Computed values

We ran r2SCAN on cubic Rb2NaMgF6 (space group Fm-3m, no. 225) (remark: doubtful: the average over energy may be far from the value at the Fermi level itself, and can even change the other way) and found that its electronic DOS in a window of about ±0.2 eV centered on the Fermi energy is 1.606 states/eV per atom.
We ran HSE06 on tetragonal Ta3TiW4 (space group P4/mmm, no. 123) and found that its lowest zone-center optical phonon frequency (negative if imaginary) is 46.35 1/cm.
When orthorhombic KTlAgTaSe4 (space group I222, no. 23) (on the lattice of KTlInTaSe4) is calculated with TM, the calculated minimum direct band gap is 1.303 eV.
We ran r2SCAN-L on LaPd4Au (space group Cmmm) (remark: doubtful: it includes the strain energy of another functional's geometry) and found that its formation enthalpy is -0.61 eV per atom.
We ran PET-OMAD-S+D3(BJ) (machine-learned potential) on monoclinic LiScCl4 (space group P2/m, no. 10) and found that its formation enthalpy is -2.15 eV per atom.
We ran PET-OMAD-S (machine-learned potential) on Ga8P5Sb3 (space group Pm) (remark: without LO-TO splitting) and found that its top zone-centre optical mode is 356 1/cm.
We ran SevenNet-l3i5 (machine-learned potential) on cubic Ni2SnO4 (space group Fd-3m, no. 227) (on the lattice of Ni2GeO4) and found that its lowest zone-center optical phonon frequency (negative if imaginary) is 117.4 1/cm.
When Ge3Si2 (space group Imm2) is calculated with LDA, the calculated minimum direct band gap is 0.268 eV.